First-principles data

formula & symmetry & case & theory & DOS near E$_F$ (about ±0.2 eV) [states/eV per atom] \\
\hline
orthorhombic Pt$_3$Sb$_2$ (110) & Ibam, orthorhombic & slab thickness = 22.3 Å & MVS & 0.343 \\
monoclinic TiPd$_2$Au$_4$ (100) & C2/m, monoclinic & slab thickness = 13.5 Å & r²SCAN & 0.513 \\
La3Cu & P4/mmm & (110) surface, 10.3 Å film & PBEsol & 1.272 \\
tetragonal LaNi$_4$Zn$_2$ (100) & I4/mmm, tetragonal & slab thickness = 9.3 Å & WC & 0.735 \\